{"compound": "bare m-ZrO2(-111) surface", "system": "ordered monolayer of the sulfonic acid C6H6O3S (R-SO3H → RSO3* + H*, R = phenyl, H* on a surface anion), surface density 2.25 molecules per nm², 1 in each cell", "method": "r²SCAN+rVV10 on rev-vdW-DF2 geometries", "remark": "this kind of calculation missed its lab check; such changes were mostly too negative", "change in work function on coating (the step in the vacuum level, with no band bending) [eV]": -0.09}
{"compound": "perovskite BaTiO3 with 1 Al for Ti and 1 Nb for Ti in 8 formula units", "system": "lowest arrangement found, stress-free, space group Cm, pseudocubic axes a ≤ b ≤ c", "method": "PBEsol on r²SCAN+rVV10 geometries", "remark": "this method missed its lab check", "optical permittivity along a": 5.85, "optical permittivity along b": 5.85, "optical permittivity along c": 5.77}
{"compound": "clean (100) surface of germanium with p(2×2) ordering of buckled dimers", "system": "N atom (in C2H6N; bonded to 2 C, and to Ge of the surface) of the adsorbed product of the step Ta(NMe2)5 → Ta(NMe2)4* + NMe2*, adsorbed at a surface density of 0.78 × 10¹⁴ per cm²", "method": "HSE06 ΔSCF on r²SCAN+rVV10 geometries", "remark": "not checked against measurements; the product may have lower forms", "core-level N 1s binding-energy shift (relative to N bonded to 2 C and Ta in gaseous Ta(NMe2)5, a mean over 5 such atoms) [eV]": -0.13}
{"compound": "amorphous multicomponent oxide with In, Ga and Zn cations in a mole ratio of 2:3:1", "system": "In atom (bonded to 6 O; 2.77 Å from the defect) at interstitial H (charge -1; as a hydroxyl; nearest metals Ga at 2.3 Å, Ga at 2.4 Å, In at 2.7 Å, In at 2.8 Å and In at 3.0 Å)", "method": "DFT-r2SCAN", "remark": "such values missed their lab check, which had only other elements; a learned potential made the glass; metals trap two of the electrons, and in HSE06 such forms are almost never as stable as charge +1; includes a lasting rearrangement of the glass", "quadrupole coupling C_Q of ¹¹⁵In [MHz]": -194, "field-gradient asymmetry η": 0.24}
{"compound": "an O vacancy near the interface of amorphous HfO2 on amorphous InGaZn4O7", "system": "1.8 Å into the amorphous InGaZn4O7 from interface 1", "method": "TASK", "remark": "one site in one model; one charge is only metastable; the glass itself may hold the carrier; a lower structure may be missing; the same calculation in HSE06 missed its lab check", "transition level above valence band of amorphous InGaZn4O7 (+2/0) [eV]": 2.37}
{"compound": "oxygen-deficient ferroelectric o-phase Hf0.5Zr0.5O2 (Pca2_1), uncompensated, O-site vacancy fraction 1.56%", "system": "epitaxially strained to the (111) plane of the polar phase at 0% biaxial strain, in its own lowest-energy orientation, single Hf16Zr16O63 SQS", "method": "r²SCAN+rVV10", "mean Bader charge of Hf [e]": 2.73, "mean Bader charge of Zr [e]": 2.62, "mean Bader charge of O [e]": -1.36}
{"compound": "periclase (magnesium oxide)", "system": "Na atom occupying a Mg lattice site complexed with interstitial H, charge 0, Cs symmetry, atom: the defect's H, with 1 O, 1 Na and 2 Mg as neighbours", "method": "DFT-r2SCAN", "distance H···O (to the nearest acceptor that the O-H faces) [Å]": 2.27, "distance O···O (to the nearest acceptor that the O-H faces) [Å]": 3.04, "angle O-H···O (to the nearest acceptor that the O-H faces) [degrees]": 136}
{"compound": "bare Ru(0001)", "system": "band of the antisymmetric deformation of CH3 bonded to N (mixed with the umbrella of CH3 bonded to N; the higher in wavenumber of 2 such; 2 modes per cell) at the reacting site before the step SiMe3* → SiMe2* + Me* (earlier: SiMe3(NMe2) dissociates at its bond to NMe2), 1.0 nm² cell", "method": "DFT-PBEsol", "remark": "such values missed their lab check in r2SCAN+rVV10", "harmonic wavenumber (intensity-weighted mean) [cm-1]": 1427}
{"compound": "RhAl", "space_group": "Pm-3m", "system": "Ti migration by the vacancy mechanism, on Rh's site, paired with a vacancy of Rh", "method": "DFT-r2SCAN", "remark": "not checked against measurements", "solute-vacancy binding energy (positive if they attract) [eV]": 0.14}
{"compound": "4H-silicon carbide", "system": "Sc atom occupying a Si lattice site complexed with a native C interstitial, 4H polytype, charge 0, spin 1/2, on the quasi-cubic site of Si, about Cs symmetry, nucleus: Si with 4 C at 1.83 to 1.95 Å, 4.6 Å from the atom with the most spin", "method": "r²SCAN on HSE06 geometries", "remark": "the isotropic part lacks core polarization", "isotropic ²⁹Si hyperfine coupling a [MHz]": -16.0, "axial ²⁹Si hyperfine coupling b (A∥ = a + 2b) [MHz]": -1.90}
{"compound": "individual Fe atom on a free-standing 1H-WS2 monolayer in which O occupies one S site of the upper S plane", "system": "saddle-point geometry for through-sheet diffusion", "method": "r²SCAN+rVV10", "remark": "the path crosses beside the opening", "height above the sheet's mid-plane [Å]": -0.07, "Bader charge of Fe [e]": 0.47}
{"compound": "ordered Hf0.5Zr0.5O2", "space_group": "Pc, monoclinic", "system": "Al atom occupying a Hf lattice site complexed with a W atom occupying a Hf lattice site, polar orthorhombic phase, Hf and Zr in alternate (001) planes, charge 0, spin 1/2, about C1 symmetry, nucleus: Zr with 7 O at 2.06 to 2.27 Å, 3.39 Å from the atom with the most spin", "method": "DD-PBE0 on HSE06 geometries", "remark": "hardly checked against measurements for such a metal; the isotropic part lacks core polarization", "axial ⁹¹Zr hyperfine coupling b (A∥ = a + 2b) [MHz]": -0.76}
{"compound": "amorphous Ga2O3", "system": "Ga atom (bonded to 5 O at 1.86 to 2.01 Å), defect-free, quenched sample 7", "method": "r²SCAN with semicore states", "remark": "such values missed their lab check; a learned potential made the glass", "quadrupole coupling C_Q of ⁷¹Ga [MHz]": -7.4}
{"compound": "C on Si's site with added F near the interface of nitrided SiO2 on the polar faces of 4H-SiC", "system": "0.7 Å deep on the 4H-SiC side of interface 1, nitrided SiO2/Si-face 4H-SiC(0001)", "method": "DFT-HSE06", "remark": "one site in one model; not checked against measurements", "passivation reaction energy (negative if exothermic) exchanging atoms with F2 molecules (Fermi level at mid-gap of 4H-SiC) [eV]": -4.04, "passivation reaction energy (negative if exothermic) from HF, releasing 1/2 H2 (Fermi level at mid-gap of 4H-SiC) [eV]": -1.13}
{"compound": "a 3-atom Mn cluster on a free monolayer of MoS2, with one top S in 16 missing", "system": "unreacted with the surface", "method": "r²SCAN+rVV10", "remark": "this method missed its lab check; rests on an intact structure that is metastable against reacting with the surface; the flat form isn't level", "energy of the heaped or upright form less the flat-lying form [eV]": 0.43}
{"compound": "(110)-oriented silicon in which every top surface atom carries one H atom", "system": "etch step (*Si)(*SiH)2Si• + C2F6(g) → (*Si)(*SiH)2SiF + CF3(CF2)(g) (the dangling bond taking F from C2F6), in-plane cell area of 1.25 nm²", "method": "r²SCAN+rVV10", "length of the new Si-F bond in the product [Å]": 1.62}
{"compound": "the gas-phase ligand exchange InF3 + Si(CH3)3(N(CH3)2) → In(N(CH3)2)F2 + SiF(CH3)3", "method": "PW6B95-D3(BJ)//ωB97X-D3(BJ)", "remark": "not checked against measurements", "reaction enthalpy at 298 K [kJ/mol]": -70.8}
{"compound": "Pca2_1 Hf0.5Zr0.5O2(111) ferroelectric capacitor with Ir(111) electrodes under short-circuit boundary conditions", "system": "6 cation planes thick, ordered alloy, fcc Ir strained to fit the film, abrupt single-domain model, polarization counted from cubic fluorite, with 1/2 O added and 1/2 H added for each outermost cation at its top interface, polarized away from the top interface", "method": "HSE06 band edges on the r²SCAN+rVV10 line-up", "remark": "this method missed its lab check", "electron barrier (interface that the polarization points away from) [eV]": 3.01, "electron barrier (interface that the polarization points toward) [eV]": 2.76, "hole barrier (interface that the polarization points away from) [eV]": 2.74, "hole barrier (interface that the polarization points toward) [eV]": 3.00}
{"compound": "OH-terminated anatase TiO2(001) with 4.7 terminal OH groups per nm²", "system": "reaction O-H* + GaMe3 → O-GaMe2* + CH4 (first ligand exchange), surface supercell of 1.28 nm²", "method": "r²SCAN+rVV10", "H-C distance at the transition state (a bond that the reaction forms) [Å]": 1.44, "Ga-O distance at the transition state (a bond that the reaction forms) [Å]": 2.03, "O-H distance at the transition state (a bond that the reaction breaks) [Å]": 1.19, "Ga-C distance at the transition state (a bond that the reaction breaks) [Å]": 2.15, "lower bound on the transition state's imaginary frequency [cm-1]": 973}
{"compound": "amorphous In-Ga oxide (In:Ga = 1:2)", "system": "O atom (bonded to 1 In and 2 Ga; 2.75 Å from the defect) at an O vacancy holding one H (charge +1; as H on metal; the missing O was bonded to 3 Ga; nearest metals Ga at 1.9 Å, Ga at 2.3 Å, Ga at 2.7 Å, Ga at 2.9 Å and Ga at 2.9 Å)", "method": "HSE06 on r²SCAN geometries", "remark": "such values missed their lab check; a learned potential made the glass", "quadrupole coupling C_Q of ¹⁷O [MHz]": 5.50}
{"compound": "(Li, Nb)-codoped GaN in the rocksalt structure (4.17% and 4.17% of cation sites, respectively)", "system": "σ = 0, single SQS configuration, Ga44Li2Nb2N48", "method": "HSE06 on r²SCAN+rVV10 geometries", "remark": "this method missed its lab check", "calculated band gap (counting any defect levels) [eV]": 2.1}
{"compound": "initially unterminated α-Al2O3(0001) carrying O-to-2 F replacements at 0.7 per nm²", "system": "recoil ejection of AlF from the surface, AlF kicked collectively along the outward normal, 2 Al–O + 1 Al–F bonds to the surface, Al depth 1.63 Å below the top atom, cell area 1.37 nm², 0 K", "method": "HSE06 on r²SCAN geometries", "remark": "not checked against measurements", "frozen-atom removal energy (to take neutral AlF far away with every atom frozen) [eV]": 10.45}
{"compound": "bixbyite indium oxide", "space_group": "Ia-3, cubic", "system": "N atom occupying an O lattice site complexed with a N atom occupying an O lattice site, charge +2, spin 1, about C2 symmetry, nucleus: In with 5 O at 2.11 to 2.20 Å and 1 N at 2.47 Å, 2.47 Å from the atom with the most spin, mean of 2 alike", "method": "DD-PBE0 on HSE06 geometries", "remark": "the isotropic part lacks core polarization", "isotropic ¹¹⁵In hyperfine coupling a [MHz]": 63.4, "axial ¹¹⁵In hyperfine coupling b (A∥ = a + 2b) [MHz]": 9.38}
{"compound": "the gas-phase dissociative ionization e⁻ + GeCl3(OMe) → GeCl2(OMe)⁺ + Cl + 2 e⁻", "method": "CCSD(T)//ωB97X-D3(BJ)", "remark": "not checked against measurements", "thermochemical threshold energy at 0 K [eV]": 11.89}